DFT results

Task: estimate the TASK result for a Si dangling bond (backed by two Si and one O) with As in place of the Si near the interface of HfO2/SiO2 on Si(001) (0.6 Å into the Si from interface 1, the upper (001) face of Si against SiO2) (remark: one site in one model; a metastable level in HSE06; the same calculation in HSE06 missed its lab check).
Answer: (0/-1) charge transition level above the Si VBM 0.87 eV and (-1/-2) charge transition level above the Si VBM 0.98 eV

Q: What does r²SCAN+rVV10 give for the reaction MoO2(acac)2 → C10H13MoO6* + H* (by C-H scission; MoO2(acac)2 = bis(acetylacetonato)dioxomolybdenum) on bare Mo(110) (1.54 nm² cell) (remark: other bonds change too)?
A: The d_TS(C–H) of the bond cleaved in the reaction is 1.47 Å, the TS imaginary frequency (lower bound) is 970 cm-1 and the ZPE(TS) − ZPE(separated reactants) is -0.18 eV.

Task: estimate the scalar-relativistic r²SCAN result for a free pair of neutral sodium and mercury atoms (lowest electronic state found, the interaction energy over the bare nuclei's repulsion) (remark: not checked against measurements).
Answer: screening function Φ(R = 2 Å) 0.000399, screening function Φ(R = 2.2 Å) 0.000204, screening function Φ(R = 2.4 Å) 9.04e-05, screening function Φ(R = 2.6 Å) 2.52e-05, screening function Φ(R = 2.8 Å) -1.06e-05 and screening function Φ(R = 3 Å) -2.89e-05

Task: estimate the PBE0-D3(BJ)//ωB97X-D3(BJ) result for the gas-phase dissociative ionization e⁻ + SeBr(NH2) → Se(NH2)⁺ + Br + 2 e⁻ (remark: not checked against measurements).
Answer: 0 K thermochemical threshold energy 10.75 eV

Q: What does PBEsol ΔSCF on HSE06 geometries give for an Al atom (bonded to 4 O at 1.72 to 1.88 Å; 3.9 Å from the defect's centre; 4.7 Å into the amorphous Al2O3 from the interface) at interstitial H (charge +1; 5.1 Å into the amorphous Al2O3 from the interface) in a stack of Al₂O₃ on SiO₂ (both amorphous) (remark: atoms' shifts narrowly missed their lab check; one small model of the interface; includes a wider rearrangement of the stack; the frozen core made Al's shifts 12% off in test molecules)?
A: The Al 2p BE shift vs. the same atom without the defect is 0.32 eV, the ΔE_B^initial(Al 2p) vs. the same atom without the defect is 0.30 eV and the Al 2p chemical shift due to final-state effects, relative to the same atom in the defect-free system is 0.02 eV.

Q: What does HSE06 give for Be_Sc in ordered Sc₀.₁₂₅Al₀.₈₇₅N (#8) (an ordered alloy)?
A: The shortest Be–N bond length, q = 0 is 1.70 Å and the distance of the Be atom from the lattice site, charge 0 is 0.36 Å.

Q: What does transition-state theory on r²SCAN+rVV10 give for the reaction O-H* + MoCp2H2 → O-MoH(C5H5)2* + H2 (MoCp2H2 = bis(cyclopentadienyl)dihydridomolybdenum) on OH-terminated amorphous TiO₂ (4.1 OH nm⁻²) (1.46 nm² cell, gas at 10 Pa) (remark: this method missed its lab check on sticking probabilities; one patch of a glass that a learned potential made)?
A: The log10 of the site-normalised net rate (s⁻¹) at 150 °C, parallel reactions not considered is -2.6, the log10 of the site-normalised net rate (s⁻¹) at 250 °C, parallel reactions not considered is -1.0, the log10 of the site-normalised net rate (s⁻¹) at 350 °C, parallel reactions not considered is -0.7 and the log10 of the site-normalised net rate (s⁻¹) at 450 °C, parallel reactions not considered is -0.5.

Q: What does ωB97M(2) with measured sublimation enthalpies give for the Ir deposition reaction IrH(PF₃)₄ (g) + 1/6 CH₃CH(CH₃)OH (g) → Ir (s) + 4 PF₃ (g) + 1/2 CH₄ (g) + 1/6 H₂O (g) (remark: the same calculation in ωB97M-V missed its lab check)?
A: The reaction enthalpy at 298 K is 2.74 eV.

Q: What does B2GP-PLYP-D3(BJ)//ωB97X-D3(BJ) give for the gas-phase dissociative ionization e⁻ + InMe2(SH) → InMe2⁺ + SH + 2 e⁻ (remark: not checked against measurements)?
A: The 0 K thermochemical threshold energy is 9.18 eV.

Task: estimate the transition-state theory on optB88-vdW//r²SCAN+rVV10 (no better than guessing on published processes) result for the initial uptake of bis(cyclopentadienyl)dimethylhafnium after the inhibitor bis(dimethylamino)dimethylsilane (100 Pa; a layer with a one-molecule gap in each cell wherever it stays) on bare W(110) versus amorphous SiO2 with 4.1 OH per nm² (precursor at 10 Pa) (remark: r2SCAN+rVV10 missed its lab check on sticking probabilities; first steps on ideal surfaces, not a film's selectivity; one patch of a glass that a learned potential made; the limits are for a further step that takes 1 s or no time; the slab has a lower form; this approach missed its lab check on selectivity; uptake on SiO2 is rough; uptake on W(110) is rough).
Answer: lower bound on the orders of magnitude by which uptake is faster on W(110) than on SiO₂ at 150 °C -5.2, lower bound on the orders of magnitude by which uptake is faster on W(110) than on SiO₂ at 250 °C -7.0, lower bound on the orders of magnitude by which uptake is faster on W(110) than on SiO₂ at 350 °C -8.3, upper estimate of log10 of the uptake rate on W(110) relative to SiO₂ at 150 °C 2.8, upper estimate of log10 of the uptake rate on W(110) relative to SiO₂ at 250 °C 3.4 and upper estimate of log10 of the uptake rate on W(110) relative to SiO₂ at 350 °C 3.6

Q: What does r²SCAN+rVV10//rev-vdW-DF2 give for the dissociation of adsorbed CCHCHCHC(C)CHC into adsorbed CCHC(C)CHCHCC and H on Ru(0001) (remark: not checked against measurements)?
A: The energy change of the surface reaction, each species adsorbed on its own is 0.09 eV.

Q: What does PBEsol give for a single Ru atom adsorbed on Cu(100) at a biaxial strain of −1.5% (remark: the same calculation in r2SCAN+rVV10 missed its lab check on metal adatoms)?
A: The ΔE_ads from the free atom (negative = exothermic) is -4.492 eV.